WSi2 (No. 139), vacancy-mediated Rh diffusion, W-site substitutional–vacancy pair, vacancy also on the W site
functional: r²SCAN
remark: not checked against measurements; may not be converged with the cell's size
vacancy–solute binding energy, positive for attraction: 0.22 eV

gas-phase protolysis Pt(acac)2 + (CH3)2NNH2 → Pt(CH3N(CH3)NH)(acac) + Hacac, Hacac: acetylacetone (enol), acac: acetylacetonate
functional: ωB97X-D3(BJ)
S(TS) − S(separated reactants) at 298 K and 1 bar on the singlet spin surface: -175.1 J/(mol K)
vibrational zero-point component of Δ‡H on the singlet PES referenced to the separated reactants: 0.3 kJ/mol

bare InP (110) substrate, Hf atom (bonded to 3 N and 5 C) of intact adsorbed HfCp(NMe2)3, adsorption density 0.68 nm⁻²
functional: PBEsol ΔSCF on r2SCAN+rVV10 geometries
remark: its lab check passed, but had no case like this; its calibration, in a metal, may not carry over; less sure for a transition metal in a compound
Hf 4f7/2 binding energy (referenced to the vacuum level of the adsorbate-free surface, calibrated to one measured line): 20.82 eV

product complex of the gas-phase ligand exchange W((CH3)3CN)2(N(CH3)2)2 + Si2H6 → WH((CH3)3CN)2(N(CH3)2) + CH3N(CH3)SiH2SiH3, spin multiplicity 1
functional: PW6B95-D3(BJ)//ωB97X-D3(BJ)
remark: not checked against measurements
relative enthalpy at 298 K (vs. separated reactants): -8.9 kJ/mol

corundum (Al2O3), Al-site Re, charge +2, spin 1, about C1 symmetry, nucleus: Al with 6 O at 1.84 to 1.96 Å, 3.33 Å from the atom with the most spin, the lower in axial coupling's size of 2 such
functional: HSE
remark: the isotropic part lacks core polarization
a_iso(²⁷Al): 6.96 MHz
axial part b of the aluminum-27 hyperfine interaction (A∥ = A_iso + 2b): 1.01 MHz

non-crystalline Ga-Zn oxide of metal composition Ga:Zn = 5:1, O atom (bonded to 2 Ga and 1 Zn; 3.04 Å from the defect) at an O vacancy with one H 2.1 Å away (charge -1; as H on metal; the missing O was bonded to 3 Ga; the metals nearest to the vacant site are Ga at 1.5 Å, Ga at 1.7 Å, Ga at 2.5 Å, Ga at 3.5 Å and Zn at 3.5 Å)
functional: r²SCAN
remark: not checked against measurements; a learned potential made the glass; metals trap two of the electrons; without the cell's charged background, about 0.2 eV higher per unit of positive charge; with the core hole its sign may differ
O 1s binding energy shift in the initial-state approximation, relative to the O mean in the pristine film: -0.68 eV
initial-state chemical shift of the O 1s XPS binding energy from the same atom's defect-free value: -0.47 eV

bixbyite In2O3 (Ia-3), Al on In's site next to N on O's site, charge +2, spin 1/2, on the In site with 6 O at a mean 2.19 Å, about C1 symmetry, nucleus: Al with 4 O at 1.85 to 1.96 Å and 1 N at 1.91 Å, part of the defect, 1.91 Å from the atom with the most spin
functional: PBEsol on HSE06 geometries
²⁷Al quadrupolar coupling constant: -5.11 MHz
N↑ − N↓ in the atom's Voronoi cell: 0.003 electrons

adsorbate-free MgO(100), reaction Mg* + 2 HCl(g) + NMe3(g) → Mg vacancy holding 2 H + MgCl2(NMe3)(g) at a top Mg atom (originally bonded to 5 O), 1.41 nm^2 surface supercell
functional: ωB97M-V//r2SCAN+rVV10
remark: not checked against measurements
overall reaction energy, normalised to the number of atoms removed: -0.31 eV